RbLi2Bi3Te3S3 in C2/m, #12 by r2SCAN+rVV10 => net magnetic moment μ 0.00 μ_B/atom
PbZn(BO3)2 in P2/c, #13 by r2SCAN+rVV10 => computed band-gap energy 1.21 eV